AmCs2Br6 (P-3m1) by r2SCAN+rVV10 => mean electron mass 3.20 m_e
CaNiGeSi2 (I4mm) by r²SCAN => wavelength (dip in reflectance) 600 nm, reflectance (dip in reflectance) 51 %
NiAs-type ZrTe by r²SCAN => states at Fermi level with spin-orbit coupling 0.37 per eV per atom
LaAg2MnCl8 (P-1) by r2SCAN+U+rVV10 => electrons per atom (filled shells, Ag 4d) 9.9, band centre from the valence band top (filled shells, Ag 4d) -1.61 eV, electrons per atom (filled shells, La 5d) 1.5, electrons per atom (filled shells, La 4f) 0.2, band centre from the valence band top (filled shells, La 4f) -1.90 eV, electrons per atom (filled shells, Mn 3d) 5.1
Zn5TiZr2 (I4/mmm) by r²SCAN => mean Bader basin volume (Zr) 16.6 Å³, mean Bader basin volume (Ti) 11.7 Å³, mean Bader basin volume (Zn) 17.1 Å³
MoNb2Ti4 (P-1) by r²SCAN => states at the Fermi level per eV per atom of its element (Ti 3d) 1.18, states at the Fermi level per eV per atom of its element (Nb 4d) 0.87, states at the Fermi level per eV per atom of its element (Mo 4d) 0.55
PtRh3Sr2Ge4 (P-4m2) by r²SCAN => width of hyperbolic range 0.00 eV, mean interband ε2 from 800 to 2500 nm 43
NiRh4Ir (C2/c) by r²SCAN => sizes of spin moments (with spin-orbit coupling, Ni) 0.89 μB, sizes of spin moments (with spin-orbit coupling, Ir) 0.17 μB, net spin moment (with spin-orbit coupling) 2.33 μB per formula unit
ZnMn2Cr (Fm-3m) by r²SCAN => volume 14.2 Å³/atom
RuAg2SrF8 (P2/m) by r²SCAN => volume 14.8 Å³/atom
Cu3MgFe2O8 (R-3m) by r2SCAN+U => magnetisation 0.41 T, spin polarisation at Fermi level 100 %
Sr2Pt3Zn4 (Cmce) by r²SCAN => field gradient Vzz (Sr) 2.13 ×10²¹ V/m², field gradient's asymmetry (Sr) 0.61, quadrupole coupling size (Sr) 15.7 MHz, highest NQR line (Sr) 2.53 MHz
Sn2SeS (P2_1/m) by r2SCAN+rVV10 shifted to the HSE06 gap => theoretical onset above band gap 0.55 eV, onset of direct absorption at 10 per μm 1.86 eV, direct absorption at 589 nm 19 per μm, efficiency of an ideal solar cell 0.5 μm thick by direct absorption 17.7 %
ThCsTe2Br (P2_1/m) by r2SCAN+rVV10 => electron density of states mass 1.6 m_e, effective density of conduction states at 300 K 5.2e+19 per cm³, distance to the next conduction band 0.31 eV, hole mass 1.4 m_e, hole density of states mass 2.4 m_e, effective density of valence states at 300 K 9.2e+19 per cm³
Hf4Ge2CN (P-3m1) by r²SCAN => mean Bader basin volume (Hf) 13.2 Å³, mean Bader basin volume (Ge) 22.7 Å³, mean Bader basin volume (C) 13.7 Å³, mean Bader basin volume (N) 12.1 Å³
Mn2AsP (Pmmn) by r²SCAN => volume 15.9 Å³/atom
Mn3P4 (C2/m) by r²SCAN => resistivity times mean free path along worst axis 37.8 ×10⁻¹⁶ Ω m²
FeTi5Sb2 (I4/mcm) by r²SCAN => theoretical band gap with spin-orbit coupling 0.00 eV
PdLa2P2 (P6_3/mmc) by r²SCAN => mean Bader charge (La) 1.69 e, mean Bader charge (Pd) -0.57 e, mean Bader charge (P) -1.41 e
TbHoN2 (R-3m) by r²SCAN => mean electron mass 0.18 m_e
In2SrBa (Fm-3m) by r²SCAN => mean Bader basin volume (Ba) 30.3 Å³, mean Bader basin volume (Sr) 22.9 Å³, mean Bader basin volume (In) 45.7 Å³
RhCoSrO6 (P1) by r2SCAN+U => elastic constant (C44) 43.5 GPa, elastic constant (C55) 42.0 GPa, elastic constant (C66) 57.8 GPa, elastic constant (C14) -0.3 GPa, elastic constant (C15) 19.2 GPa, elastic constant (C16) 7.3 GPa
Zr2AgAl3 (R-3m) by r²SCAN (remark: metallic, and in good metals electrons carry most of the heat) => electronic thermal conductivity by Wiedemann Franz at 300 K 18 W/(m K), bulk over shear modulus 1.56, longitudinal sound speed 6.26 km/s, transverse sound speed 3.69 km/s, mean sound speed 4.08 km/s, Debye temperature 465 K, minimum lattice thermal conductivity 1.1 W/(m K)
Al2CuTi3C (Fd-3m) by r²SCAN => unscreened plasma energy of free electrons 1.39 eV, lowest plasmon 17.67 eV, sunlight absorbed by an opaque piece 46 %, daylight through a 10 nm film 24 %, mean interband ε2 from 800 to 2500 nm 36